{"compound": "the fcc Cu(111) / 4 atomic planes of rock-salt TiN(001) / fcc Cu(111) junction", "system": "listed from the bottom up, matched at 5:3:5 surface cells, strained by up to 2.3%, each crystal's close-packed rows turned from the last one's by 14° then 14°, the two leads twinned", "method": "r²SCAN", "remark": "this method missed its lab check; an idealized interface", "work of adhesion between the TiN and the upper Cu [J/m²]": 1.35}